formula & system & functional & remark & valence band edge of H-MoTe2 relative to the vacuum below the polar layer [eV] & conduction band offset (H-MoTe2's edge minus the polar layer's) [eV] & conduction band edge of H-MoTe2 relative to the vacuum below the polar layer [eV] \\
\hline
monolayer H-MoTe2 on a polar monolayer of α-In2Se3 & 2×2 on √3×√3 cells, rotated by 30°, the polar layer strained to fit, the polar layer's dipole away from H-MoTe2, which lies on its sixfold side & rev-vdW-DF2 with spin-orbit coupling & not checked against measurements; rough, as the gap is nearly or fully closed & -4.350 & 1.153 & -3.330 \\